DFT results

1. MgCd$_{2}$Zn$_{3}$S$_{6}$(10$\bar{1}$0) surface (space group P31m), 11.7-Å-thick slab: LAK ionisation energy 6.57 eV
2. ordered W$_{0.5}$Mo$_{0.5}$S$_{0.5}$Te$_{1.5}$ (space group Cm): HSEsol calculated widest DOS gap near the Fermi level E$_{F}$ 0.594 eV, calculated energy separation between the highest filled and lowest empty states 0.594 eV
3. Hf$_{2}$NbAl (space group P4/mmm), neutral Al-on-Hf antisite, relative to the pure elements, supercell of 32 atoms: PET-OMat-S (machine-learned potential) E$_{form}$ 0.02 eV
4. Au$_{3}$Al$_{2}$(100) surface (space group Pnma), 17.9-Å-thick slab: MS-B86bl electronic density of states near the Fermi level (within about 0.2 eV) 0.318 states/eV per atom
5. CsLiHgTe$_{2}$ (space group I$\bar{4}$m2), Au substitutional on Hg, site fraction 1/5: hybrid DFT (HSE06) calculated widest DOS gap near the Fermi level E$_{F}$ 1.422 eV, calculated energy separation between the highest filled and lowest empty states 0.000 eV
6. K3Ag3Sb2 (space group R-3m): rev-vdW-DF2 (remark: doubtful) hole effective mass m$_{h}$* harmonically averaged over directions 0.545 m_0
7. Ru$_{3}$CuAl$_{4}$ (space group Pmmm), Zn substitutional on Al (next to 6 Al and 8 Ru), site fraction 1/16: PET-MAD-S 1.6 (machine-learned potential) substitution energy E$_{sub}$ 1.63 eV
8. ZnVAlO$_{4}$ (space group Imma), Ti substitutional on vanadium, site fraction 1/4: DFT (r2SCAN) a-axis length 5.771 Å, lattice parameter b 5.807 Å, unit-cell parameter c 8.412 Å, ⟨d$_{NN}$⟩ (dopant site, 6-fold coordination) 1.983 Å, change in cell volume per atom 0.337 %
9. Rb$_{2}$NiAs$_{2}$ (space group Cmcm): DFT (PBEsol) volume 28.1 Å³ per atom
10. TiRu3RhAl3 (space group P4mm), (110) surface, 10.6 Å film: DFT (PBEsol) electron work function 4.74 eV
11. Cs$_{2}$CaCl$_{2}$I$_{2}$(100) surface (space group I4/mmm), 10.8-Å-thick slab: GAM ionisation energy 5.28 eV
12. Np$_{2}$Pd$_{2}$In(100) surface (space group P4/mbm), 3.8-Å-thick slab: PBEsol+SOC (remark: not the ground state) magnetization M 1.63 μ_B/atom
13. γ-GaSe, Ag substitutional on Ga (site 1 of 2), site fraction 1/14: r2SCAN+D3(BJ) a-axis length 3.803 Å, unit-cell parameter c 23.54 Å, ⟨d$_{NN}$⟩ (dopant site, 4-fold coordination) 2.553 Å, change in cell volume per atom 0.187 %
14. FeSb2O6, (100) film, about 9 Å thick, with S for the outermost O: DFT (LDA) magnetization M 0.44 μ_B/atom
15. U$_{4}$ReOsAl$_{6}$ (space group P$\bar{3}$m1): N12 (remark: doubtful: the cells may differ in a second way, such as a distortion that only some of them made, so their differences needn't come from the stated change) magnetization M 0.79 μ_B/atom
16. ordered In$_{0.25}$Al$_{0.75}$P$_{0.75}$As$_{0.25}$ (space group R3m), neutral P-site vacancy (next to 1 Al and 3 In), simulation box of 32 atoms: PBEsol+D3(BJ) calculated widest DOS gap near the Fermi level E$_{F}$ 0.462 eV, calculated energy separation between the highest filled and lowest empty states 0.000 eV
17. Rb$_{2}$BaO$_{2}$ (space group C2/m), F substitutional on O, site fraction 1/14: vdW-DF-cx (remark: doubtful: it includes the strain energy of another functional's geometry) substitution energy E$_{sub}$ -1.86 eV
18. AgSnCl$_{3}$ (space group R$\bar{3}$): hybrid DFT (HSE06) calculated VBM–CBM gap 3.78 eV
19. TaW$_{2}$Mo (space group Imm2), neutral Ta-site vacancy, relative to the pure elements, supercell of 36 atoms: PET-OMAD-S (machine-learned potential) E$_{form}$ 4.25 eV
20. α′-Ga$_{2}$S$_{3}$ (space group Cc), Al substitutional on Ga (site 1 of 2), site fraction 1/16: BEEF-vdW calculated widest DOS gap near the Fermi level E$_{F}$ 1.985 eV, calculated energy separation between the highest filled and lowest empty states 1.985 eV; vs measured: undoped Ga2S3 (α, monoclinic, Cc): optical gap = 3.44 eV
21. ordered Cd$_{0.5}$Zn$_{0.5}$O (space group Cmmm), Al substitutional on Cd, site fraction 1/8: DFT (r2SCAN) calculated widest DOS gap near the Fermi level E$_{F}$ 0.598 eV, calculated energy separation between the highest filled and lowest empty states 0.000 eV
22. Rh$_{2}$Pd$_{13}$ (space group P$\bar{1}$), Au substitutional on Rh, site fraction 1/4: DFT (PBEsol) a-axis length 4.743 Å, lattice parameter b 6.129 Å, unit-cell parameter c 8.211 Å, ⟨d$_{NN}$⟩ (dopant site, 12-fold coordination) 2.756 Å, change in cell volume per atom 0.806 %
23. MgCu$_{2}$SiSSe$_{3}$(010) surface (space group Cm), 7.9-Å-thick slab: hybrid DFT (HSE06) calculated VBM–CBM gap 2.69 eV
24. KNO2 (space group P21/c): DFT (LDA) (remark: doubtful: it includes the strain energy of another functional's geometry) formation enthalpy -1.17 eV atom⁻¹; vs measured: KNO2 (orthorhombic): formation enthalpy = -0.95823 eV/atom (298.15 K)